Calculations on eldfellite (NaFe(SO4)2) (T/K = 300) with r2SCAN+U yield a lattice component of thermal conductivity (κl) of 2.1 W/m-K, a lattice contribution to thermal conductivity in the isotopically pure limit of 2.1 W/m-K, a κph with boundary scattering for 100 nm grains of 1.9 W/m-K, a thermal diffusivity due to phonons of 0.94 mm²/s and a heat-capacity-weighted mean anharmonic linewidth relative to frequency (%) of 4.0.
Calculations on KLaP4O12 in P21, No. 4 (T/K = 300) with r²SCAN yield a lattice thermal conductivity along the a axis of 1.4 W/m-K, a κph ∥ b of 0.87 W/m-K and a κL,c of 0.96 W/m-K.
Calculations on Ba2BiScO6 in Fm-3m, No. 225 (T/K = 300) with r²SCAN yield a lattice component of thermal conductivity (κl) of 4.3 W/m-K, a lattice contribution to thermal conductivity in the isotopically pure limit of 4.3 W/m-K, a κph with boundary scattering for 100 nm grains of 3.7 W/m-K, a thermal diffusivity due to phonons of 1.8 mm²/s and a heat-capacity-weighted mean anharmonic linewidth relative to frequency (%) of 2.9.
With r²SCAN, we obtain for Ba2CdB6O12 in R-3, No. 148 (T/K = 300) a κL,c of 2.2 W/m-K.
Calculations on Ca3Rh(CN)3 in P63/m, No. 176 (T/K = 300) with r²SCAN yield a lattice thermal conductivity along the a axis of 1.8 W/m-K, a κph ∥ b of 1.8 W/m-K and a κL,c of 3.3 W/m-K.
Calculations on SiO2 in I-42d (at 600 K) with r²SCAN yield a lattice component of thermal conductivity (κl) of 8.0 W/m-K, a lattice contribution to thermal conductivity in the isotopically pure limit of 8.0 W/m-K, a κph with boundary scattering for 100 nm grains of 7.3 W/m-K, a thermal diffusivity due to phonons of 3.5 mm²/s and a heat-capacity-weighted mean anharmonic linewidth relative to frequency (%) of 3.5.
Calculations on Ba2RuH6 in Fm-3m, No. 225 (T/K = 300) with r²SCAN yield a lattice component of thermal conductivity (κl) of 7.0 W/m-K, a lattice contribution to thermal conductivity in the isotopically pure limit of 7.1 W/m-K, a κph with boundary scattering for 100 nm grains of 4.5 W/m-K, a thermal diffusivity due to phonons of 4.8 mm²/s and a heat-capacity-weighted mean anharmonic linewidth relative to frequency (%) of 3.4.
With r²SCAN, we obtain for CaCuP4O12 in C2/c, No. 15 (T/K = 300) a lattice component of thermal conductivity (κl) of 1.9 W/m-K, a lattice contribution to thermal conductivity in the isotopically pure limit of 1.9 W/m-K, a κph with boundary scattering for 100 nm grains of 1.6 W/m-K, a thermal diffusivity due to phonons of 0.91 mm²/s and a heat-capacity-weighted mean anharmonic linewidth relative to frequency (%) of 2.4.
With r²SCAN, we obtain for Na3POS3 in Cmc21, No. 36 (T/K = 300) a κL,c of 1.6 W/m-K.
Calculations on HfTa(PO4)3 in R3c, No. 161 (T/K = 300) with r²SCAN yield a lattice component of thermal conductivity (κl) of 1.4 W/m-K, a lattice contribution to thermal conductivity in the isotopically pure limit of 1.4 W/m-K, a κph with boundary scattering for 100 nm grains of 1.3 W/m-K, a thermal diffusivity due to phonons of 0.78 mm²/s and a heat-capacity-weighted mean anharmonic linewidth relative to frequency (%) of 3.6.
With r2SCAN+U, we obtain for CoP2O6 in C2/c, No. 15 (T/K = 300) a lattice thermal conductivity along the a axis of 1.9 W/m-K, a κph ∥ b of 2.5 W/m-K and a κL,c of 2.2 W/m-K.
Calculations on wesselsite (SrCuSi4O10) (T/K = 300) with r²SCAN yield a lattice thermal conductivity along the a axis of 2.2 W/m-K, a κph ∥ b of 2.2 W/m-K and a κL,c of 1.1 W/m-K.
With r2SCAN+U, we obtain for FeH2P2O7 in C2/c, No. 15 (T/K = 600) a lattice thermal conductivity along the a axis of 2.3 W/m-K, a κph ∥ b of 2.5 W/m-K and a κL,c of 2.0 W/m-K.
Calculations on Cr2(CN2)3 in R-3c, No. 167 (T/K = 600) with r²SCAN yield a lattice component of thermal conductivity (κl) of 12 W/m-K, a lattice contribution to thermal conductivity in the isotopically pure limit of 12 W/m-K, a κph with boundary scattering for 100 nm grains of 8.2 W/m-K, a thermal diffusivity due to phonons of 3.9 mm²/s and a heat-capacity-weighted mean anharmonic linewidth relative to frequency (%) of 3.2.
With r2SCAN+U, we obtain for LiMn3(HSeO3)6(SeO3)2 in R-3, No. 148 (T/K = 300) a κL,c of 1.3 W/m-K.
When CoSb3 (Im-3) is measured, the thermal conductivity is 10 W/(m K) (skutterudite). With r²SCAN, we obtain for CoSb3 in Im-3, No. 204 (T/K = 300) a lattice component of thermal conductivity (κl) of 12 W/m-K, a κph with boundary scattering for 100 nm grains of 4.9 W/m-K and a thermal diffusivity due to phonons of 7.4 mm²/s.